compound, space group, case, method, result
cubic SnOS, #198, -, MACE-MPA-0+D3(BJ) (machine-learned potential), V/N 15 A^3/atom
SnGeSi2O8, Pm, at 7.5 GPa, B3LYP, theoretical minimum direct band gap 4.541 eV